DFT results

Ti5Mo3 [Pmm2], neutral B at an interstitial site, 32-atom supercell, Mo-rich conditions
functional: r²SCAN+SOC
remark: doubtful: it includes the strain energy of another functional's geometry
formation energy: -0.2 eV

Y4Au3Zn [P4/mmm], neutral Au vacancy (8-fold site), 32-atom cell, from the pure elements
functional: r2SCAN
remark: doubtful
formation energy: 2.1 eV

YbMnSb2 [P4/nmm], neutral Mn vacancy, 32-atom supercell, referenced to the pure elements
functional: r2SCAN
formation energy: 0.7 eV

MoMnIr2 [P4/mmm], neutral Mo-on-Mn antisite defect, 32-atom supercell, referenced to the pure elements
functional: SevenNet-l3i5 (machine-learned potential)
formation energy: -0.2 eV

Pb2SnSe2Te [P3m1], neutral Se-on-Te antisite defect, 24-atom supercell, referenced to the pure elements
functional: SevenNet-0 (machine-learned potential)
formation energy: -0.2 eV

W3MoCu2Al10 [P4/mmm], neutral C at an interstitial site, 32-atom supercell, referenced to the pure elements
functional: MACE-MPA-0 (machine-learned potential)
formation energy: 0.9 eV

GaAl3As3Sb [P3m1], neutral As vacancy (next to 3 Al and 1 Ga), 32-atom cell, from the pure elements
functional: LDA
remark: doubtful: it includes the strain energy of another functional's geometry
formation energy: 3.7 eV

Zr2GaSb3 [P-4m2], neutral Ga-on-Zr antisite defect, 24-atom supercell, referenced to the pure elements
functional: SCAN+rVV10
remark: doubtful: it includes the strain energy of another functional's geometry
formation energy: 3.6 eV

Th2Pd2In [P4/mbm], neutral Th-on-In antisite defect, 30-atom supercell, referenced to the pure elements
functional: PBEsol
formation energy: 1.7 eV

Sr3Pd2As3 [P21/m], neutral Sr vacancy (9-fold site), 32-atom supercell, referenced to the pure elements
functional: PET-OMat-S (machine-learned potential)
formation energy: 2.9 eV

Ta3Si5C8 [Pm], neutral C vacancy (site 8 of 8), 32-atom supercell, referenced to the pure elements
functional: PBEsol
formation energy: 0.8 eV

Ba3As2P [P-62m], neutral O at an interstitial site, 36-atom supercell, referenced to the pure elements
functional: PBEsol
formation energy: -3.3 eV

Ca3InNSb2 [Immm], neutral In vacancy, 35-atom cell, from the pure elements
functional: HSE06
remark: doubtful: it includes the strain energy of another functional's geometry
formation energy: 2.5 eV

ZrTa3V8 [P3m1], neutral V vacancy (site 3 of 4), 36-atom cell, from the pure elements
functional: HSE06
remark: doubtful: it includes the strain energy of another functional's geometry
formation energy: 2.6 eV

CdZn7S6Te2 [P3m1], neutral S vacancy (site 6 of 6), 48-atom supercell, referenced to the pure elements
functional: PBEsol
formation energy: 3.5 eV

Cs2NaScH6 [Fm-3m], neutral Na-on-Sc antisite defect, 40-atom supercell, referenced to the pure elements
functional: PBEsol
formation energy: 5.6 eV

Pb6CdSnS8 [P2/m], neutral Sn-on-S antisite defect (next to 1 Cd and 5 Pb), 32-atom supercell, referenced to the pure elements
functional: r²SCAN+SOC
remark: doubtful: it includes the strain energy of another functional's geometry
formation energy: 2.8 eV

Ta2VC2Si [I4mm], neutral Si vacancy, 30-atom supercell, referenced to the pure elements
functional: HSE06
remark: doubtful: it includes the strain energy of another functional's geometry
formation energy: 1.4 eV

Ca6Zn5Sn [Immm], neutral Zn vacancy (site 2 of 3), 24-atom cell, from the pure elements
functional: PBEsol
formation energy: 0.7 eV

Mg4CdZn3O8 [P3m1], neutral O vacancy (site 2 of 8), 48-atom supercell, referenced to the pure elements
functional: r²SCAN+D3(BJ)
formation energy: 5.1 eV

CsNaTlBi [R3m], neutral Na vacancy, 32-atom supercell, referenced to the pure elements
functional: PBEsol
formation energy: 1.0 eV

RuCu4Al5 [Cm], neutral H at an interstitial site, 30-atom supercell, referenced to the pure elements
functional: r2SCAN
formation energy: 0.1 eV

Ga3Al3P4As2 [P-4m2], neutral Al vacancy (next to 4 P), 24-atom supercell, referenced to the pure elements
functional: LDA
remark: doubtful: it includes the strain energy of another functional's geometry
formation energy: 5.0 eV

Pd2F5 [P-1], neutral F vacancy (site 3 of 5), 28-atom supercell, F-rich conditions
functional: SevenNet-l3i5 (machine-learned potential)
formation energy: 2.0 eV

PuO2 [Fm-3m], neutral Li at an interstitial site, 24-atom supercell, O-rich conditions
functional: MACE-MPA-0 (machine-learned potential)
formation energy: 0.0 eV

Mg14MnBi [P-6m2], neutral Mn-on-Mg antisite (next to 1 Bi, 10 Mg and 1 Mn), 32-atom cell, from the pure elements
functional: SevenNet-l3i5 (machine-learned potential)
formation energy: 0.8 eV

Y3CuAl3 [P-1], neutral Cu-on-Al antisite (next to 3 Cu), 28-atom cell, from the pure elements
functional: SevenNet-l3i5 (machine-learned potential)
formation energy: 0.7 eV

SnGe12Si3 [P3m1], neutral Ge vacancy (site 5 of 12), 64-atom supercell, referenced to the pure elements
functional: PBEsol
remark: doubtful
formation energy: 2.1 eV

trigonal Ge4Sb2Te7, neutral Te vacancy (site 2 of 4), 52-atom supercell, referenced to the pure elements
functional: PET-MAD-S 1.6 (machine-learned potential)
remark: doubtful: it includes the strain energy of another functional's geometry
formation energy: 1.4 eV

La2Rh4Ga3Al [P-4m2], neutral Rh-on-Ga antisite (5-fold site), 30-atom cell, from the pure elements
functional: PBEsol
formation energy: 1.5 eV

La6CoZn2 [P-62m], neutral interstitial Co, 27-atom supercell, referenced to the pure elements
functional: PBEsol
formation energy: 0.2 eV

HfSbSe4 [C2/m], neutral Sb-on-Hf antisite defect, 36-atom supercell, referenced to the pure elements
functional: r²SCAN+D3(BJ)
formation energy: 4.1 eV